{"compound": "YCoAl₅", "space_group": "#123", "system": "element: Al", "method": "PBEsol, harmonic", "1D u_rms (Al, 298 K, PBEsol) [angstrom]": 0.085}